Computed values

At the r²SCAN+D3(BJ) level, HfZrTi2Te8 (P2/m, #10) shows a volume per atom of 28.7 Å^3/atom.

At the DFT-r2SCAN level, A15 Nb3Si (Pm-3n) (-2.4% biaxial strain in the (111) plane) shows a reflectance at 589 nm of 56.80 %, a refractive index n (λ = 589 nm) of 3.735, an optical constant k at λ = 589 nm of 3.487, a refractive index n (λ = 193 nm) of 1.875 and an optical constant k at λ = 193 nm of 2.387.

According to HSE06+D3, alpha-CF4 (C2/c, #15) (at 1.5 GPa) has a computed electronic band gap of 12.19 eV.

At the DFT-r2SCAN level, CuNbO3 (P2_1/c, #14) (ε_biax = -0.8% in the (100) plane) shows a median ħω of optical transitions of 3.442 eV, an elastic strain energy of 0.840 meV per atom and a mean in-plane stress (negative in compression) of -1.307 GPa.

At the PET-OMAD-S (machine-learned potential) level, ordered Mg1.5Zn0.5Pd (Cmmm, #65) shows a lowest q = 0 optical phonon frequency ν_opt (minus sign if imaginary) of 16.07 cm^-1.

At the r²SCAN+D3(BJ) level, Hg2ZnSeTe2 (P3m1) (at 4 GPa) shows a volume per atom of 28.4 Å^3/atom.

At the DFT-PBEsol level, Ti4GeN2 (Cmcm, #63) shows a computed electronic band gap of 0.00 eV.

At the PBE0 level, Cs3Na3As2 (P3m1) shows a computed minimum direct energy gap of 0.899 eV.

According to DFT-HSE06, LiCr2IO6 (R3, #146) has an E_form of -1.52 eV per atom.

At the DFT-HSE06 level, Nb2AlSn3 (Fdd2, #43) shows an electronic DOS in a window of about ±0.4 eV centered on the Fermi energy of 0.367 states/eV per atom.

According to HSE06@PBE, Hg2SO4 (P2/c, #13) (+2.4% (001) biaxial strain, out-of-plane dimension fixed) has a computed minimum direct energy gap of 3.819 eV.

At the PET-OMat-S (machine-learned potential) level, Ir5CoAl4 (P4/mmm, #123) (at 20 GPa) shows a volume per atom of 12.6 Å^3/atom.

At the DFT-HSE06 level, Ba2RuFeO6 (Fm-3m, #225) (-1.5% strain applied along the [111] axis) shows a net spin moment of 0.80 μ_B/atom.

At the DFT-r2SCAN level, ordered ZnTe0.5Se0.5 (P-4m2, #115) shows an E_form of -0.68 eV per atom.

According to DFT-HSE06, tetragonal CaTiO3 perovskite (+2.4% [100] uniaxial strain, lateral dimensions fixed) (remark: doubtful) has an effective mass of electrons of 0.80 m_0.

According to DFT-PBEsol, HfTiPd2Ge4 (P4mm, #99) has an E_form of -0.57 eV per atom.